V3W6Cr2, (110)-oriented slab, film thickness ~8 Å, plane indexed on the ordered lattice, Mn replacing the outermost Cr atoms
functional: r²SCAN
remark: doubtful
work function: 4.58 eV

Ir5Rh4 (Immm), (010) surface, 8.1 Å film
functional: PBEsol
surface energy: 3.27 J/m²

TiCo (Cmcm), (001) surface, 6.0 Å film
functional: r²SCAN
density of states within about 0.2 eV of the Fermi level: 0.876 states/eV per atom

ordered PbSe0.5Te0.5 (No. 59), I_Te, 1/8 substitution
functional: vdW-DF2
remark: doubtful: it includes the strain energy of another functional's geometry
substitution energy: -0.31 eV

GaAl2P2Sb (No. 44), V_Al^{×} (next to 4 P), supercell size: 30 atoms, reference: pure elements
functional: optB86b-vdW
remark: doubtful: it includes the strain energy of another functional's geometry
formation energy: 4.00 eV

VCo8 (I4/mmm)
functional: MEAM (force field)
shear modulus (Hill average): 72.73 GPa
Young's modulus (Hill average): 194.0 GPa
elastic constant C11: 315.8 GPa
elastic constant C12: 113.1 GPa
elastic constant C13: 157.0 GPa
elastic constant C33: 261.9 GPa

LaSc5Al4 (No. 123), (101) slab, 13.2 Å thick film
functional: vdW-DF3-opt2
remark: doubtful: it includes the strain energy of another functional's geometry
surface energy: 1.52 J/m²

LaRhAl2, (001) film, about 11 Å thick (on the ordered crystal's own axes), with Ga for the outermost Al
functional: HSE06
work function: 3.99 eV

Zr6Al2InN3 (No. 63)
functional: SCAN+rVV10
density of states within about 0.4 eV of the Fermi level: 0.373 states/eV per atom

ordered In0.5Ga0.5As (No. 25), Al_In (site 1 of 2), 1/6 substitution
functional: LDA
remark: doubtful: it includes the strain energy of another functional's geometry
substitution energy: -0.62 eV

Y2Sc2BiTe3 (No. 65)
functional: SOGGA11
calculated band gap: 0.00 eV

ordered Al0.5Ga0.5N (No. 156), (11-20) slab, 6.3 Å thick film
functional: WC
calculated band gap: 2.30 eV

Au4Sn2Bi3 (No. 12), (001) slab, 8.1 Å thick film
functional: HSE06
remark: doubtful
density of states within about 0.2 eV of the Fermi level: 0.334 states/eV per atom

ordered Hf0.25Zr0.75S1.5Se0.5 (No. 8)
functional: HSE06+D3(BJ)
formation energy: -1.78 eV per atom

ScAu2Zn2Ga (P-3m1), (11-20) surface, 8.9 Å film
functional: HISS
density of states within about 0.2 eV of the Fermi level: 0.260 states/eV per atom

BaCaPb2Sn4O12 (P4/mmm)
functional: r²SCAN
volume: 13.6 Å³ per atom